{"formula": "Sn2CuAg", "sg": "Pmm2", "case": "using the AgCuAl2 cell parameters", "xc": "LDA (VWN)", "density of states within about 0.2 eV of the Fermi level [states/eV per atom]": 0.329, "mean Fermi velocity [10⁵ m/s]": 10.52}
{"formula": "Lu2Pd2Cd", "sg": "P4/mbm", "xc": "DFT (r2SCAN)", "remark": "doubtful", "density of states within about 0.2 eV of the Fermi level [states/eV per atom]": 0.719}
{"formula": "C15 Ni2Zr", "xc": "DFT (PBE)", "density of states within about 0.2 eV of the Fermi level [states/eV per atom]": 1.048}
{"formula": "NbTaC2", "sg": "R-3m", "case": "+0.75% strain applied along the [0001] axis", "xc": "DFT (r2SCAN)", "density of states within about 0.2 eV of the Fermi level [states/eV per atom]": 0.328, "mean Fermi velocity [10⁵ m/s]": 7.673, "energy relative to the unstrained cell [meV/atom]": 0.899, "uniaxial stress, positive in tension [GPa]": 3.443}